Computed values

r²SCAN gives HfGe2SiO8 [Cmmm] a volume of 9.7 Å³ per atom. r2SCAN+rVV10 predicts that tetragonal CdGeO2 [#99] (pressure: 1 GPa) has a lattice constant a of 3.678 Å, a lattice constant c of 3.981 Å, a density of 6.694 g/cm³, a mean distance to the nearest neighbour of 2.066 Å and a mean distance from the Ge site to its 4 nearest neighbours of 2.002 Å. PBE predicts that TiO2-II [#60] ((010)-plane biaxial strain: +1.5%) has a static dielectric constant of 131.6. In the lab, unstrained TiO2 (tetragonal) shows a static permittivity of 100 (at 1 MHz). r²SCAN gives vacancy-ordered double perovskite Cs2PdCl6 [Fm-3m] a mean electron effective mass of 1.14 electron masses. PBEsol gives Ir4PtNi2Al [R-3m] (on the lattice of Co4PtNi2Al) a density of states within about 0.2 eV of the Fermi level of 1.050 states/eV per atom. PBEsol predicts that La2FeAlO6 [Fm-3m] has a largest spin moment on one atom of 0.875 μB. PBE predicts that cubic MoCaPb2O6 [#225] has a formation energy of -1.82 eV per atom. PBE gives W3MoSi8 [Cmmm] (+1% biaxial strain in the (100) plane) a volume of 13.9 Å³ per atom. PBE gives a sheet of VSe2 (+2% biaxial strain in its plane) a net magnetic moment of 0.33 μB per atom. PBEsol gives tetragonal In2Te5 [#87] a density of 6.201 g/cm³, a mean distance to the nearest neighbour of 2.856 Å, a lattice constant a of 7.984 Å, a lattice constant c of 7.290 Å and a mean distance from the In site to its 4 nearest neighbours of 2.829 Å. optB88-vdW gives orthorhombic MoNbN2 [#25] ((001)-plane biaxial strain: -3.6%) a computed band gap of 0.00 eV. PBE gives monoclinic RuTiO4 [#14] ((010)-plane biaxial strain: +1%) a longest distance from O to its first shell of neighbours of 2.079 Å and a strain normal to the (010) plane of -0.918 %. HSEsol predicts that a sheet of AlVSe2Te2 has a largest spin moment on one atom of 1.345 μB. PET-MAD-S 1.6 (machine-learned potential) predicts that orthorhombic Au3K2 [#71] (+3.6% (001) biaxial strain, out-of-plane dimension fixed) has an energy relative to the unstrained cell of 26.40 meV/atom and a mean in-plane stress, positive in tension of 3.907 GPa. r²SCAN predicts that monoclinic Sn2Ni3Sb2 [#12] (ε = +3% along [001], all other strain components zero) has a density of states within about 0.2 eV of the Fermi level of 0.415 states/eV per atom, an energy relative to the unstrained cell of 7.870 meV/atom and a uniaxial stress, positive in tension of 4.365 GPa. PET-OMat-S (machine-learned potential) gives a sheet of TiSSe (lattice parameters set to HfSSe values) a lowest optical phonon at the zone centre (negative if imaginary) of -71.71 cm⁻¹.